Computed values

second transition state in the aqueous cleavage of the Si-O bond of Si(OH)3-OH by F⁻, 4 further explicit waters, etchant at 1 mol/L, associative path; at this point: Si-O breaks and H transfer / ωB97M-V/SMD//B3LYP-D4 / WBI(Si–O_leaving) 0.15 / IAO partial charge of the central Si 1.95 e / IAO atomic charge on the departing O atom -0.91 e
interstitial carbon near the interface between amorphous Al2O3 and the underlying amorphous InGa3Zn2O8, 0.8 Å into the amorphous InGa3Zn2O8 from interface 2, bonded to 1 Ga + 2 O at charge +2, bonded to 1 Ga + 1 In + 1 O at charge 0 / HSE06 (remark: one site in one model; one charge is only metastable; the glass itself may hold the carrier; this method missed its lab check) / +1/0 CTL referenced to the VBM of amorphous InGa3Zn2O8 2.94 eV / depth of the (+1/0) defect level below the conduction band edge of amorphous InGa3Zn2O8 -0.08 eV / +1/0 CTL referenced to the VBM of amorphous Al2O3 2.56 eV / depth of the (+1/0) defect level below the conduction band edge of amorphous Al2O3 2.88 eV
a Ga vacancy near the interface of SiO2 on the polar faces of Al0.25Ga0.75N, 0.8 Å into the Al0.25Ga0.75N from interface 1, the metal face, (0001), of Al0.25Ga0.75N against SiO2, at a site bonded to 3 N + 1 O / HSE06 (remark: one site in one model; the defect moves or rebonds away from this site) / net spin moment of the cell at charge +3 0.00 μ_B / R_min(N-N) across the vacancy (charge +3) 1.09 Å
H-terminated Ge(111) (one H per surface Ge atom), etch step (*Ge)Si(OH)3 + HCl(g) → *GeH + SiCl(OH)3(g) (HCl breaking the last Si-Ge back bond), 1.25 nm² cell / r2SCAN+rVV10 (remark: its k-points omit Γ, so the gap may be too wide) / E_HOMO − E_vac of the slab before reaction -4.57 eV / E_LUMO (slab, before reaction, vs. vacuum) -3.09 eV / highest occupied eigenvalue of the reacted slab, referenced to the vacuum level, with no gas-phase products present -4.69 eV
wurtzite beryllium monoxide [#186], antimony-for-beryllium substitution, charge +3 / r2SCAN + T-matrix (remark: not checked against measurements; the defect's scattering is probably a little low; a charged defect's resonance can depend on the cell's size; its structure depends on the supercell's size) / ν_res, lowest resonant scattering frequency of phonons, sharp or broad, from phase shifts 4.1 THz
gaseous SiMe3(O2CH), name: (formato)trimethylsilane / G0W0@ωB97X-D3(BJ)//ωB97X-D3(BJ) / ionisation energy of occupied level 13, counted from the highest, degenerate levels grouped 17.8 eV
gaseous GeCl2(NEt2), name: dichloro(diethylamido)germanium / ωB97M-V//ωB97X-D3(BJ) (remark: spin-contaminated) / weight of N-centered 2p orbitals in the vertical-ionization hole orbital 51 % / weight of Cl-centered 3p orbitals in the vertical-ionization hole orbital 12 % / weight of Ge-centered 4s orbitals in the vertical-ionization hole orbital 12 % / weight of Ge-centered 4p orbitals in the vertical-ionization hole orbital 10 % / weight of C-centered 2p orbitals in the vertical-ionization hole orbital 8 % / weight of H-centered 1s orbitals in the vertical-ionization hole orbital 5 %
NaCl-type GaN with 16.7% Mg and 16.7% Sn substitution on the cation sublattice, stress-free, one quasi-random Ga32Mg8Sn8N48 cell / r2SCAN+rVV10 / CN_eff(N) 5.8 / average bond distance of N to its bonded neighbors 2.141 Å
anatase (titanium(IV) oxide), nitrogen-for-oxygen substitution, net spin 0 μB at charge +5 and 1 μB at charge +4 / DD-r2SCAN + one-dimensional multiphonon theory with HSE06 coupling (remark: it has rearranged away from the named sites; one charge is never the lowest (negative U); from an extrapolated curve; other routes probably dominate; such values missed their lab check badly, and real capture can be far faster) / direct multiphonon electron capture cross-section at 300 K, charge state +5 9.4e-15 cm²
clean (-111) face of HfO2 in the monoclinic phase, Br atom (bonded to 2 Hf of the surface) of reacted Br2 (split into Br (on Hf) and Br (on O)), coverage 0.76 per nm² / HSE06 ΔSCF on r2SCAN+rVV10 geometries (remark: its lab check passed, but had no case like this; other products may be lower) / Br 3d5/2 BE (vs. E_vac of the adsorbate-free surface, one-point calibration to experiment) 73.71 eV
titanium monosilicide [#62], iodine at an interstitial site, I takes a site of Si and pushes that atom out, under 1 bar each of HI and H2, if no compound forms / r2SCAN+rVV10 on rescaled r2SCAN geometries (remark: not checked against measurements; the lowest interstitial has a host atom off its site, which may take a high barrier to reach; in the undisturbed crystal it would dissolve less, bind to vacancies much more strongly and perhaps move faster; the small cell strains the interstitial, raising its energy) / log₁₀ solubility of I (I/host atomic ratio) at 100 °C -115.9 / log₁₀ solubility of I (I/host atomic ratio) at 400 °C -66.6 / log₁₀ solubility of I (I/host atomic ratio) at 800 °C -43.7
cubic BAs [F-43m], Be on B's site next to a vacancy of B, in its lowest form at each charge / HSEsol (remark: the spin is unsure; the pair may not be bound; not checked against measurements) / Ω_rel for q = -2 with EF at the valence-band maximum 1.1 Å^3 / defect relaxation volume in charge state -2 at EF = E_CBM 3.1 Å^3 / minimum dE_f/dε over defect orientations for biaxial tensile strain in the (001) plane, q = -2, EF at the VBM -79 meV/% / max. slope of formation energy vs. (001) biaxial tensile strain across orientational variants of the defect, q = -2, EF = VBM 111 meV/% / minimum ∂E_form/∂ε over orientations, uniaxial tension along [110] with lateral relaxation, charge state -2, Fermi level at Ev -84 meV/% / upper limit over orientations of the formation energy vs. tensile strain slope, uniaxial stress along [110], charge -2, Fermi energy at the valence band edge 193 meV/%
α-cristobalite SiO2(101) with 4.9 ≡Si-OH per nm² (one OH per surface Si bearing it), etch step (*O)3Si(OH) + HF(g) + NH3(g) → (*O)3SiF + H2O(g) + NH3(g) (HF replacing OH, with NH3 as the proton's relay), 1.63 nm² cell / HSE06-D3(BJ)//r2SCAN+rVV10 (remark: r2SCAN+rVV10 missed its lab check on barriers; a higher saddle may lie on the way; the saddle covers only a later part of the step; the saddle covers only part of the step) / reverse activation barrier relative to the adsorbed products 0.76 eV
single oxygen vacancy flanked by 2 N that substitute for 2 O, near the interface of amorphous ZrO2 on amorphous Al2O3, 0.1 Å into the amorphous Al2O3 from interface 1 / HISS (remark: one site in one model; a metastable level in HSE06; involves a charge at which two N have bonded as N2 or its anion; a nearby site is lower; a lower state of another sort isn't counted; the defect moves or rebonds away from this site; includes a wider rearrangement of the stack; the same calculation in HSE06 missed its lab check) / +2/+1 CTL referenced to the VBM of amorphous ZrO2 4.36 eV
reaction Ni(cyclo[CCHCHCHCH])(CH2CHCH2)* → Ni(CH2CHCH2)* + cyclo[CCHCHCHCH]* on Ni/Si-terminated NiSi(010) (axes b < a < c) / optB88-vdW//rev-vdW-DF2 (remark: this method puts whole depositions too far uphill; an adsorbate's ring lies on the surface, and has nearly left its metal) / ΔE_rxn (species adsorbed separately) -0.80 eV
reaction Rh(hfac)(CO)2* → Rh(CO)2* + hfac* on Rh(211) precovered with 5.6 O per nm², 1.78 nm² cell, hfac: hexafluoroacetylacetonate / RPBE//rev-vdW-DF2 (remark: it binds differently on the clean surface; DFT didn't follow the whole path; the clean surface's value is doubtful) / coverage-induced shift of the transition-state energy from its clean-surface value, both relative to the gas phase 2.21 eV